HSE06 ΔSCF gives a Si atom (bonded to 3 O at 1.60 to 1.64 Å and 1 Si at 2.42 Å; 1.2 Å from the defect's centre; 1.8 Å into the amorphous SiO2 from the interface) at an O vacancy (charge 0; 0.6 Å into the amorphous SiO2 from the interface) in a stack of SiO2/Si(110) interface (remark: atoms' shifts narrowly missed their lab check; one small model of the interface; the frozen core made Si's shifts 12% too large in test molecules) a core-level Si 2p binding-energy shift (relative to the same atom without the defect) of -0.71 eV.

PBEsol ΔSCF on r²SCAN geometries predicts that the vacancy–H complex (V_C–H_i) in 4H-SiC in P6_3mc (4H polytype, charge -1, on the C site with 4 Si at 1.89 Å, atom: Si with 1 H at 1.64 Å and 3 C at 1.90 to 1.92 Å, 1.6 Å from the defect) (remark: such values missed their lab check; the frozen core may make Si's shifts 10 to 20% too large) has a core-level Si 2p binding-energy shift (relative to the same site in the perfect crystal) of -1.33 eV and a core-level Si 2p binding-energy shift (relative to the mean over Si's sites in the perfect crystal) of -1.31 eV.